DFT results

r2SCAN on r2SCAN+rVV10 geometries run on antipolar Pbca HfO₂ (211) slab in vacuum (2 cation layers), bare slab, Miller indices for a 10.0 × 5.2 × 5.0 Å cell (remark: not checked against measurements) finished: surface energy (mean of both faces) = 1.4 J/m², energy relative to the bulk monoclinic (P21/c) phase = 1003.9 meV per cation, energy of the crystal that it was cut from relative to the bulk monoclinic (P21/c) phase = 44.1 meV per cation, magnitude of the difference between its faces' vacuum levels = 0.00 eV
B3LYP-D4/C-PCM run on the fourth transition state in the aqueous cleavage of the Si-O bond of SiF3-OAs(OH)2 (a cluster model of arsenic-doped oxide) by HF, 3 further explicit waters, etchant at 1 mol/L, associative path; at this point: H transfer finished: Si-O distance (bond to the leaving group) = 1.973 Å, magnitude of the imaginary frequency = 449 cm-1